Within r2SCAN ΔSCF on r2SCAN+rVV10 geometries, an N atom (in C6H18N3Zr; bonded to 2 C and Zr; one of 2 alike) of the adsorbed product of the step O-H* + Zr(NMe2)4 → O-Zr(NMe2)3* + HNMe2 on hydroxylated m-HfO2(-111) surface with terminal OH, bridging OH and H2O coverages of 2.3, 2.3 and 2.3 nm⁻² (coverage = 0.76/nm2) (remark: not checked against measurements; the product may have lower forms) is found to have a ΔBE(N 1s) relative to N bound to 2 C and Zr in Zr(NMe2)4(g) of -0.34 eV, an initial-state ΔBE of N 1s (reference: N bonded to 2 C and Zr in Zr(NMe2)4 vapor) of 0.57 eV and a screening contribution to the N 1s binding-energy shift relative to N bonded to 2 C and Zr in tetrakis(dimethylamido)zirconium vapour of -0.91 eV.
An N atom (bonded to 3 Si at 1.72 to 1.76 Å; 3.4 Å from the defect's centre; 3.9 Å into the amorphous Si4O5N2 from the interface) at an N dangling bond (backed by two Si) with added F (charge 0; 3.7 Å into the amorphous Si4O5N2 from the interface) in a stack of Si(001)–Si4O5N2 interface was studied in r2SCAN ΔSCF on HSE06 geometries (remark: atoms' shifts narrowly missed their lab check; one small model of the interface), where its ΔEB(N 1s) relative to the same atom in the defect-free system equals 0.26 eV.
An N atom (bonded to 2 C and Si, and to Cu of the surface) of intact adsorbed SiH2(NMe2)2 on adsorbate-free Cu(111) (coverage = 1.14/nm2) was studied in PBEsol ΔSCF on r2SCAN+rVV10 geometries (remark: not checked against measurements), where its core-level N 1s binding-energy shift (relative to N bonded to 2 C and Si in gaseous SiH2(NMe2)2, after adding the adsorbate-free surface's work function) equals -0.21 eV.
Hf on Si's site next to Mg on Si's site in β-Si3N4 [P63/m] (charge 0, atom: N with 1 Si at 1.65 Å, 1 Hf at 1.87 Å and 1 Mg at 1.92 Å, 1.9 Å from the defect) was studied in HSE06 ΔSCF on r2SCAN geometries (remark: such values missed their lab check), where its N 1s core-level shift relative to the same site in the perfect crystal equals -2.09 eV and its N 1s XPS chemical shift vs. the mean of all nitrogen sites in the defect-free crystal equals -1.99 eV.
Within PBEsol ΔSCF on r2SCAN+rVV10 geometries, an N atom (in C4H13N2Si; bonded to 2 C and Si; accepting an H bond from O) of the adsorbed product of the step O-H* + SiH(NMe2)3 → O-SiH(NMe2)2* + HNMe2 on hydroxylated wurtzite ZnO(10-10), with 3.0 terminal OH, 3.0 bridging OH and 3.0 H2O per nm² of surface (coverage = 0.75/nm2) (remark: not checked against measurements; the product may have lower forms) is found to have a N 1s binding energy shift with respect to N bound to 2 C and one Si in gaseous tris(dimethylamino)silane of -0.23 eV.
An N atom (bonded to 2 C and Ta; one of 3 alike) of intact adsorbed Ta(NMe2)5 on distorted cubic TaN(100) without adsorbates (coverage = 0.65/nm2) was studied in PBEsol ΔSCF on r2SCAN+rVV10 geometries (remark: not checked against measurements; the thin slab distorts; the surface is metastable, as it has a lower form; partly dissociated, with a bond stretched by over 18%; the slab is probably too thin, so it may be 0.4 eV off; the hole is probably overscreened in this small cell; a charge-transfer final state, so the main line may lie higher), where its core-level N 1s binding-energy shift (relative to N bonded to 2 C and Ta in gaseous Ta(NMe2)5, a mean over 5 such atoms, after adding the adsorbate-free surface's work function) equals -0.81 eV.
Within r2SCAN ΔSCF, B incorporated on the Al sublattice paired with Li incorporated on the Al sublattice in aluminum nitride (charge -2, atom: N with 1 B at 1.54 Å, 2 Al at 1.86 to 1.87 Å and 1 Li at 2.12 Å, 1.5 Å from the defect) (remark: such values missed their lab check) is found to have a change in nitrogen 1s binding energy from its perfect-crystal value of -1.66 eV, a N 1s BE shift due to initial-state effects, relative to the perfect lattice of -1.60 eV and a screening contribution to the N 1s binding-energy shift with respect to the pristine crystal of -0.06 eV.
An N atom (bonded to 2 Al at 1.80 Å and 1 Ga at 1.85 Å; 0.0 Å from the defect's centre; 1.1 Å into the Al0.25Ga0.75N from the interface at the N face (000-1) of Al0.25Ga0.75N) at an N dangling bond (backed by two Al and one Ga) (charge -1; 1.1 Å into the Al0.25Ga0.75N from the interface at the N face (000-1) of Al0.25Ga0.75N) in a stack of slab of Al0.25Ga0.75N with SiO2-covered polar faces was studied in PBEsol ΔSCF on HSE06 geometries (remark: atoms' shifts narrowly missed their lab check; one small model of the interface), where its ΔEB(N 1s) relative to the same atom in the defect-free system equals -2.62 eV, its N 1s chemical shift due to initial-state effects, relative to the same atom in the defect-free system equals -2.12 eV and its N 1s ΔBE, final-state part (with defect minus without, same atom) equals -0.50 eV.
Within PBEsol ΔSCF on r2SCAN+rVV10 geometries, an N atom (in C2H6N; bonded to 2 C, and to 2 Ru of the surface) of the adsorbed product of the step SiMe3(NMe2) → SiMe3* + NMe2* on adsorbate-free Ru(0001) (coverage = 0.99/nm2) (remark: not checked against measurements; the product may have lower forms) is found to have a core-level N 1s binding-energy shift (relative to N bonded to 2 C and Si in gaseous SiMe3(NMe2), after adding the adsorbate-free surface's work function) of -0.03 eV.
Within HSE06 ΔSCF on r2SCAN+rVV10 geometries, an N atom (in C16H41N4Nb; bonded to 2 C and Nb) of reacted Nb(NtBu)(NEt2)3 (turned into C16H41N4Nb (with H2 from the slab, on O)) on SiO2(101) (α-cristobalite, single SiOH: 4.9 nm⁻²) (coverage = 0.61/nm2) (remark: not checked against measurements; other products may be lower) is found to have a core-level N 1s binding-energy shift (relative to N bonded to 2 C and Nb in gaseous Nb(NtBu)(NEt2)3, a mean over 3 such atoms) of 1.16 eV.
An N atom (bonded to 1 Al at 1.90 Å and 3 Ga at 1.95 to 2.00 Å; 3.1 Å from the defect's centre; 6.1 Å into the Al0.25Ga0.75N from the interface at the Ga face (0001) of GaN) at an N vacancy (charge 0; spin moment 1 μB; 6.1 Å into the Al0.25Ga0.75N from the interface at the Ga face (0001) of GaN) in a stack of pseudomorphic Al0.25Ga0.75N on GaN(0001) was studied in PBEsol ΔSCF on HSE06 geometries (remark: atoms' shifts narrowly missed their lab check; one small model of the interface; the alloy is an ordered stand-in; the mean of any spin-split line; includes this model's interface dipole), where its N 1s XPS peak shift towards higher binding energy from the mean peak position inside defect-free GaN equals -0.12 eV.
An N atom (bonded to 2 Si at 1.66 to 1.71 Å with an angle of 151°; 2.8 Å from the defect's centre; 1.4 Å into the amorphous Si3N4 from the interface at the N face (000-1) of Al0.25Ga0.75N) at an N dangling bond (backed by two Ga and one Al) (charge -1; 0.7 Å into the Al0.25Ga0.75N from the interface at the N face (000-1) of Al0.25Ga0.75N) in a stack of slab of Al0.25Ga0.75N with Si3N4-covered polar faces was studied in r2SCAN ΔSCF on HSE06 geometries (remark: atoms' shifts narrowly missed their lab check; one small model of the interface; the defect has rebonded away from its first site; includes this model's interface dipole), where its N 1s XPS peak shift towards higher binding energy from the mean peak position inside defect-free Al0.25Ga0.75N equals -1.72 eV.
A Rh interstitial in gallium nitride (charge -1, atom: N with 3 Ga at 1.85 to 1.95 Å and 1 Rh at 2.08 Å, 2.1 Å from the defect) was studied in HSE06 ΔSCF on r2SCAN geometries (remark: such values missed their lab check), where its change in nitrogen 1s binding energy from its perfect-crystal value equals -1.47 eV.
An N atom (in C4H12NSi; bonded to 2 C and Si) of the adsorbed product of the step N-H* + SiH2(NEt2)2 → N-SiH2(NEt2)* + HNEt2 on (111) face of TiN with NH filling all positions of the missing next nitrogen layer (coverage = 1.08/nm2) was studied in RPBE ΔSCF on r2SCAN+rVV10 geometries (remark: not checked against measurements; an idealized termination; the product may have lower forms; the hole is probably overscreened in this small cell), where its core-level N 1s binding-energy shift (relative to N bonded to 2 C and Si in gaseous SiH2(NEt2)2, after adding the adsorbate-free surface's work function) equals -1.82 eV.
An N atom (bonded to 3 Si at 1.69 to 1.78 Å; 4.3 Å from the defect's centre; 1.7 Å into the amorphous Si2N2O from the interface) at an N vacancy (charge +1; 0.7 Å into the amorphous Si2N2O from the interface) in a stack of Si(001)–Si2N2O interface was studied in HSE06 ΔSCF (remark: atoms' shifts narrowly missed their lab check; one small model of the interface; atoms move off their sites; not converged with the cell's size), where its EB − ⟨EB⟩ for N 1s (average taken inside the amorphous Si2N2O without the defect) equals -0.20 eV.
An N atom (bonded to 3 Si at 1.74 to 1.79 Å; 2.7 Å from the defect's centre; 0.4 Å into the Si from the interface) at an N vacancy with added 2 F (charge 0; spin moment 1 μB; at the interface) in a stack of Si(001)–Si3N4 interface was studied in PBEsol ΔSCF on HSE06 geometries (remark: atoms' shifts narrowly missed their lab check; one small model of the interface; the mean of any spin-split line), where its ΔEB(N 1s) relative to the same atom in the defect-free system equals 0.00 eV.
An N atom (in C8H20N2OTa; bonded to 2 C and Ta) of the adsorbed product of the step O-Ta(NtBu)(NEt2)2* + H2O → O-Ta(NtBu)(NEt2)(OH)* + HNEt2 (earlier: Ta(NtBu)(NEt2)3 binds at O-H and loses NEt2 as HNEt2) on hydroxyl-terminated hexagonal La2O3(0001) with a surface OH density of 10.0 nm⁻² (coverage = 0.83/nm2) was studied in r2SCAN ΔSCF on r2SCAN+rVV10 geometries (remark: not checked against measurements; one of several forms of this termination; the surface is metastable, as it has a lower form; the product may have lower forms; a little less sure, as it converged slowly), where its core-level N 1s binding-energy shift relative to N bonded to 2 C and Ta in gaseous Ta(NtBu)(NEt2)3 equals -1.44 eV and its final-state (screening) part of the N 1s shift (relative to N bonded to 2 C and Ta in gaseous Ta(NtBu)(NEt2)3) equals -0.67 eV.
Within PBEsol ΔSCF on HSE06 geometries, an N atom (bonded to 1 H at 1.01 Å and 3 Ga at 1.94 to 2.02 Å; bonded to the added H; 1.5 Å into the GaN from the interface at the Ga face (0001) of GaN) at interstitial H (charge +1; 1.3 Å into the GaN from the interface at the Ga face (0001) of GaN) in a stack of Al2O3/GaN(0001) interface (remark: atoms' shifts narrowly missed their lab check; one small model of the interface; the glass has partly ordered) is found to have a ΔEB(N 1s) relative to the same atom in the defect-free system of 1.00 eV, a N 1s chemical shift due to initial-state effects, relative to the same atom in the defect-free system of 0.60 eV and a N 1s ΔBE, final-state part (with defect minus without, same atom) of 0.40 eV.
Within r2SCAN ΔSCF on r2SCAN+rVV10 geometries, an N atom (in a molecule with no bond to the surface; bonded to 2 C and Si; accepting an H bond from O) of intact adsorbed trimethyl(pyrrolidino)silane on hydroxyl-terminated α-Al2O3(0001) at a bridging OH coverage of 15.3 nm⁻² (coverage = 0.73/nm2) (remark: not checked against measurements) is found to have a core-level N 1s binding-energy shift (relative to N bonded to 2 C and Si in gaseous SiMe3(NC4H8)) of -0.55 eV, an initial-state part of the N 1s shift (relative to N bonded to 2 C and Si in gaseous SiMe3(NC4H8)) of 0.32 eV and a final-state (screening) part of the N 1s shift (relative to N bonded to 2 C and Si in gaseous SiMe3(NC4H8)) of -0.87 eV.
An N atom (in C4H13N2OTi; bonded to 2 C and Ti, and to Ta of the surface) of the adsorbed product of the step O-Ti(NMe2)3* + H2O → O-Ti(NMe2)2(OH)* + HNMe2 (earlier: Ti(NMe2)4 binds at O-H and loses NMe2 as HNMe2) on amorphous Ta2O5 with 4.7 OH groups/nm² (coverage = 0.79/nm2) was studied in HSE06 ΔSCF on r2SCAN+rVV10 geometries (remark: not checked against measurements; one small patch, and a learned potential made the glass; the surface is metastable, as it has a lower form; the product may have lower forms), where its N 1s binding energy shift relative to N bonded to 2 C and Ti in gas-phase TDMAT equals -0.17 eV.
Within PBEsol ΔSCF on r2SCAN+rVV10 geometries, an N atom (bonded to 2 C and Ga) of intact adsorbed Ga(NMe2)3 on amorphous InGaZnO4 with 6.9 OH groups/nm² (coverage = 0.86/nm2) (remark: not checked against measurements; one small patch, and a learned potential made the glass; the surface is metastable, as it has a lower form; a bond of the surface opens) is found to have a core-level N 1s binding-energy shift (relative to N bonded to 2 C and Ga in gaseous Ga(NMe2)3) of -0.80 eV.
An N atom (bonded to 2 C and Sn, and to Mg of the surface; one of 3 alike) of intact adsorbed Sn(NMe2)4 on clean MgO(100) (coverage = 0.71/nm2) was studied in HSE06 ΔSCF on r2SCAN+rVV10 geometries (remark: not checked against measurements), where its N 1s CLS w.r.t. N coordinated to 2 C and 1 Sn in a free Sn(NMe2)4 molecule equals -0.62 eV.
N on As's site next to Te on As's site in zinc-blende GaAs [F-43m] (charge +1, atom: N with 4 Ga at 2.03 to 2.08 Å, part of the defect) was studied in r2SCAN ΔSCF (remark: such values missed their lab check; one k-point can split like atoms by about 0.3 eV), where its N 1s XPS chemical shift vs. N on the As site (q = 0) equals 0.28 eV, its N 1s BE shift due to initial-state effects, relative to the N-on-As defect at q = 0 equals 0.28 eV and its final-state relaxation contribution to the N 1s BE shift (reference: N on the As sublattice at charge 0) equals 0.00 eV.
Within r2SCAN ΔSCF on HSE06 geometries, an N atom (bonded to 3 Si at 1.74 to 1.87 Å; 3.5 Å from the defect's centre; 3.7 Å into the amorphous Si3N4 from the interface at the Ga face (0001) of GaN) at an N vacancy (charge -1; 5.3 Å into the amorphous Si3N4 from the interface at the N face (000-1) of GaN) in a stack of slab of GaN with Si3N4-covered polar faces (remark: atoms' shifts narrowly missed their lab check; one small model of the interface; includes this model's interface dipole) is found to have a N 1s XPS peak shift towards higher binding energy from the mean peak position inside defect-free GaN of -0.44 eV.
An N atom (bonded to 2 C and Ta, and to Ir of the surface; one of 3 alike) of intact adsorbed Ta(NMe2)5 on adsorbate-free Ir(111) (coverage = 0.98/nm2) was studied in r2SCAN ΔSCF on r2SCAN+rVV10 geometries (remark: not checked against measurements; partly dissociated, with a bond stretched by over 18%), where its core-level N 1s binding-energy shift (relative to N bonded to 2 C and Ta in gaseous Ta(NMe2)5, a mean over 5 such atoms, after adding the adsorbate-free surface's work function) equals 1.19 eV, its initial-state part of the N 1s shift (relative to N bonded to 2 C and Ta in gaseous Ta(NMe2)5, a mean over 5 such atoms, after adding the adsorbate-free surface's work function) equals 3.50 eV and its final-state (screening) part of the N 1s shift (relative to N bonded to 2 C and Ta in gaseous Ta(NMe2)5, a mean over 5 such atoms, after adding the adsorbate-free surface's work function) equals -2.31 eV.
An N atom (bonded to 2 C and Hf, and to In of the surface; one of 2 alike) of intact adsorbed HfCp(NMe2)3 on bare (111) surface of cubic bixbyite In2O3 (coverage = 0.56/nm2) was studied in HSE06 ΔSCF on r2SCAN+rVV10 geometries (remark: not checked against measurements; at best metastable, as a reacted form is lower), where its core-level N 1s binding-energy shift relative to N bonded to 2 C and Hf in gaseous HfCp(NMe2)3, a mean over 3 such atoms equals 0.90 eV.
An N atom (in C6H12NSi2; bonded to 2 Si, and to 3 Ti of the surface) of reacted SiMe3(NHSiMe3) (split into C6H12NSi2 (on Ti) and 7 × H (on Ti)) on adsorbate-free Ti(0001) (coverage = 0.84/nm2) was studied in RPBE ΔSCF on r2SCAN+rVV10 geometries (remark: not checked against measurements; other products may be lower), where its core-level N 1s binding-energy shift (relative to N bonded to H and 2 Si in gaseous SiMe3(NHSiMe3), after adding the adsorbate-free surface's work function) equals -1.39 eV.
Within PBEsol ΔSCF on r2SCAN+rVV10 geometries, an N atom (in C6H18N3Ti; bonded to 2 C and Ti, and to In of the surface) of the adsorbed product of the step Ti(NMe2)4 → Ti(NMe2)3* + NMe2* on bare InP(110) (coverage 0.68 per nm²) (remark: not checked against measurements; the product may have lower forms) is found to have a N 1s binding energy shift relative to N bonded to 2 C and Ti in gas-phase TDMAT of 0.57 eV.
Within PBEsol ΔSCF on r2SCAN+rVV10 geometries, an N atom (in C4H13N2Si; bonded to 2 C and Si) of the adsorbed product of the step O-H* + SiH(NMe2)3 → O-SiH(NMe2)2* + HNMe2 on Ge(100)-(2×1), with one OH and one H on each dimer, and every OH on the same side of the row (coverage 0.78 per nm²) (remark: not checked against measurements; the product may have lower forms) is found to have a N 1s binding energy shift with respect to N bound to 2 C and one Si in gaseous tris(dimethylamino)silane of -0.78 eV.
An N atom (in C6H18N3Sn; bonded to 2 C and Sn, and to Si of the surface) of reacted Sn(NMe2)4 (split into C6H18N3Sn (on Ge and Si) and C2H6N (on Si)) on clean p(2×2)-reconstructed Si0.5Ge0.5(100) surface with asymmetric dimers (coverage = 0.82/nm2) was studied in r2SCAN ΔSCF on r2SCAN+rVV10 geometries (remark: not checked against measurements; one random arrangement of the alloy; other products may be lower), where its N 1s CLS w.r.t. N coordinated to 2 C and 1 Sn in a free Sn(NMe2)4 molecule equals 0.90 eV, its N 1s core-electron binding-energy shift excluding final-state relaxation, relative to N coordinated by 2 C and Sn in gas-phase Sn(NMe₂)₄ equals 2.85 eV and its final-state contribution to the N 1s core-level shift vs. N bonded to 2 C and Sn in gas-phase Sn(NMe2)4 equals -1.95 eV.
Within PBEsol ΔSCF on r2SCAN+rVV10 geometries, an N atom (in C9H24HfN3; bonded to 2 C and Hf; one of 2 alike) of reacted Hf(NEtMe)4 (split into C9H24HfN3 (on Mo and O) and C3H8N (on Mo)) on Mo(110), with half a layer of O in threefold hollows (2×1) (coverage 0.55 per nm²) (remark: not checked against measurements; other products may be lower) is found to have a core-level N 1s binding-energy shift (relative to N bonded to 2 C and Hf in gaseous Hf(NEtMe)4, after adding the adsorbate-free surface's work function) of 0.17 eV.
An N atom (bonded to N, and to 3 Co of the surface) of intact adsorbed N2O on adsorbate-free Co(0001) (coverage = 1.19/nm2) was studied in PBEsol ΔSCF on r2SCAN+rVV10 geometries (remark: not checked against measurements; at best metastable, as a reacted form is lower), where its N 1s XPS BE shift (ref. N bonded to N in N2O gas, adsorbate-free surface WF added) equals -5.31 eV.